| compound | space group | case | theory | remark | result |
|---|---|---|---|---|---|
| InGaZnO4 | - | O PKA, layered, Ga/Zn ordered, cell edges b < a < c, bound to 1 Ga and 3 In, 182 atoms in the cell, 0 K, PKA direction some 3° off [100] (62° from the nearest bond direction), aimed 0.9 Å wide of the In atom 3.9 Å ahead, one 14.3 eV recoil trajectory | r²SCAN molecular dynamics | - | final distance of the struck atom from its site 3.6 Å |
| W | Im-3m | Mn migration by the vacancy mechanism, path: the lowest for long-range travel, on W's site, paired with a vacancy of W | r2SCAN meta-GGA | the same calculation in PBEsol missed its lab check | lowest principal value of the saddle's elastic dipole less the ground state's orientation average (positive if it expands the crystal) -6.1 eV; middle principal value of the saddle's elastic dipole less the ground state's orientation average (positive if it expands the crystal) 2.2 eV; highest principal value of the saddle's elastic dipole less the ground state's orientation average (positive if it expands the crystal) 2.6 eV |